Computed values

Calculations on Pca2₁ Hf0.5Zr0.5O2 with 3.12% Ba on cation sites, compensated by vacancies on 1.56% of O sites ((111) film at -2% biaxial strain, one quasi-random Zr16Hf15BaO63 cell) with HSE06 on r2SCAN+rVV10 geometries (remark: not checked against measurements) yield a calculated VBM–CBM gap (counting any defect levels) of 5.4 eV.
Calculations on a Ga atom (neighbours O at 1.90, 1.94, 2.02 and 2.15 Å; H at 1.56 Å; nearest metal Ga at 2.95 Å; 1.56 Å from the defect) at an O vacancy holding one H (charge -1; as H on metal; the missing O was bonded to 2 Ga and 1 Zn; nearest metals Ga at 1.9 Å, Zn at 2.5 Å, Ga at 2.9 Å, Ga at 3.1 Å and In at 3.6 Å) in amorphous InGaZnO4 (a-InGaZnO4) with HSE06 ΔSCF on r2SCAN geometries (remark: not checked against measurements; a learned potential made the glass; metals trap two of the electrons, and in HSE06 such forms are almost never as stable as charge +1; includes a lasting rearrangement of the glass; without the cell's charged background, about 0.2 eV higher per unit of positive charge) yield a Ga 2p core-level binding energy shift relative to the Ga average in the defect-free film of -0.22 eV.
With r2SCAN+rVV10, we obtain for wurtzite Al0.67Sc0.33N with 8.33% La on the cation sublattice ((0001) film at +1% biaxial strain, one quasi-random Al28Sc16La4N48 cell, single domain) (remark: not checked against measurements) a stiffness coefficient C11 of 247 GPa, a stiffness coefficient C12 of 133 GPa, a stiffness coefficient C13 of 121 GPa, a stiffness coefficient C33 of 198 GPa and a stiffness coefficient C44 of 87 GPa.
Calculations on CH2CH* -> CH2C* + H* on IrSi(011) with Si termination, in the b < a < c setting with RPBE//rev-vdW-DF2 (remark: not checked against measurements) yield a reaction energy relative to isolated adsorbed species, without coadsorbate interactions of 0.43 eV.
With r2SCAN on r2SCAN+rVV10 geometries, we obtain for a surface In atom (bonded to 5 O, and to O of the adsorbate; 1.3 Å below the adsorbate-free surface's top heavy atom; one of 2 alike) beside reacted MoO2Cl2 (split into ClMoO2 (on In and O) and Cl (on In)) on bare bixbyite In2O3(111) (coverage 0.56 per nm²) (remark: other products may be lower) a Bader effective charge of indium in the ground state of 1.94 e, a final-state partial charge on In from Bader analysis, including the charge of the core hole of 2.38 e and an initial-state ΔBE(In 3d5/2) range across like atoms (max − min) of 0.12 eV.
Calculations on Al(C2H5)3 adsorbed on the mixed aluminum/scandium-terminated (111) face of Al3Sc already covered with 6.9 chlorine atoms per square nanometer (1.16 nm² cell) with optB88-vdW//rev-vdW-DF2 (remark: the same calculation in rev-vdW-DF2 missed its lab check on clean surfaces) yield a ΔE_ads (negative for stable adsorption) of -0.99 eV.
With r2SCAN+rVV10//rev-vdW-DF2, we obtain for NHNH(ads) on Ni(111) (remark: the same calculation in rev-vdW-DF2 missed its lab check on binding energies) a harmonic free energy of adsorption at 10 Pa and 200 °C of -0.97 eV, a harmonic free energy of adsorption at 10 Pa and 300 °C of -0.71 eV and a harmonic free energy of adsorption at 10 Pa and 400 °C of -0.45 eV.
With optB88-vdW//rev-vdW-DF2, we obtain for the reaction H2* + F* → HF* + H* on Ir(111) (remark: not checked against measurements) a reaction energy relative to isolated adsorbed species, without coadsorbate interactions of -0.78 eV.
With rev-vdW-DF2, we obtain for ReO3Me adsorbed on bare Cu(111) (coverage 1.14 per nm², intact) a shortest interfacial Re-Cu bond, adsorbate Re to substrate Cu of 2.62 Å.
Calculations on the gas-phase reaction InCl2(NEtMe) → InCl(NEtMe) + Cl with a collision-limit estimate on ωB97M(2)//PBE0-D3(BJ) (remark: not checked against measurements) yield an upper bound on log10(k∞/s⁻¹) at 200 °C of -23.1, an upper bound on log10(k∞/s⁻¹) at 300 °C of -15.9 and an upper bound on log10(k∞/s⁻¹) at 400 °C of -10.9.
With r2SCAN on HSE06 geometries, we obtain for C in an interstitial position (C_i) in w-AlN (charge 0, spin 1, about Cs symmetry, nucleus: C with 1 N at 1.31 Å and 3 Al at 1.91 to 2.27 Å, part of the defect and with the most spin) (remark: the ground state is unsure; in a test radical the isotropic part was over 25% off the all-electron value) a ¹³C Fermi contact term a of 35.3 MHz and an anisotropic ¹³C HFC A_aniso (A∥ = A_iso + 2A_aniso) of -21.3 MHz.
With transition-state theory on rev-vdW-DF2//r2SCAN+rVV10, we obtain for the reaction N-H* + Mo(C6H6)2 → N-Mo(C6H6)(C6H6·H)* on amorphous Si3N4 with surface densities of 4.3 NH2 and 4.3 NH per nm² (1.16 nm² cell, gas at 10 Pa) (remark: this method missed its lab check on sticking probabilities; a lower path may exist; an approximate top, which may be no true saddle; its edge-sharing tetrahedra may be unusually reactive; one patch of a glass that a learned potential made; the slab has a lower form) a log k (base 10, k in s⁻¹) for the surface reaction from the adsorbed state at 250 °C of -4.6.
Calculations on an In atom (bonded to 6 O; 3.62 Å from the defect) at an O vacancy holding one H (charge -1; as H on metal; the missing O was bonded to 1 In and 2 Zn; nearest metals Zn at 1.8 Å, Zn at 2.0 Å, In at 2.2 Å, In at 3.2 Å and Zn at 3.3 Å) in amorphous In-Zn oxide (In:Zn = 1:2) with HSE06 on r2SCAN geometries (remark: such values missed their lab check, which had only other elements; a learned potential made the glass; it may ionize in a larger cell; metals trap two of the electrons, and in HSE06 such forms are almost never as stable as charge +1) yield a C_Q (e²qQ/h) of ¹¹⁵In of 129 MHz.
With HSE06+rVV10 on r2SCAN+rVV10 geometries, we obtain for one Cs atom on free-standing monolayer 1H-MoS2 with two neighbouring S vacancies in the upper face (remark: not checked against measurements) a top-to-bottom penetration barrier (Eb) from the as-landed adsorbed state of 10.91 eV and a crossing barrier from the lower face to the upper face, with the landed adatom as initial state of 10.57 eV.
Calculations on layered hexagonal (held flat) Al0.67Sc0.33N with Ga on 16.7% of the cation sites (stress-free, one quasi-random Al24Sc16Ga8N48 cell) with DFT (r2SCAN) yield an a-axis length of 3.439 Å and a unit-cell edge c of 4.354 Å.
Calculations on the reaction O-[C6H11]* + MoO2Cl2 → O-MoOCl2(O[C6H11])* at a full inhibitor layer of 3-hexyne (bound by hexyne + H* → C6H11*; 2.7 per nm²) on amorphous MoO3 with an OH density of 4.1 nm⁻², as a model of native Mo oxide (1.46 nm² cell, gas at 10 Pa) with transition-state theory on optB88-vdW//r2SCAN+rVV10 (remark: not checked against measurements; one patch of a glass that a learned potential made; with estimated vibrations) yield a log k (base 10, k in s⁻¹) for the surface reaction from the adsorbed state at 400 °C of 3.1.